DFT results

compound, system, theory, result
bare Cu(111) surface, "ordered monolayer of the carboxylic acid C19H38O2 (R-COOH → RCOO* + ½ H2, R = octadecyl), molecular coverage 3.64 nm⁻², 1 per periodic cell", rev-vdW-DF2, number of gauche defects in the tails 0 per cell; average number of bonds to the surface 2 per molecule; average O–Cu bond length (molecule–surface) 2.00 Å
[Hg(OH)(H2O)2]⁺ in aqueous solution, "distorted T-shaped, singlet", B3LYP-D4/C-PCM with no outer waters, bond distance d(O–H) for the H with the most positive atomic charge 0.976 Å; zero point energy EZP 159.4 kJ/mol; coordination number of mercury 3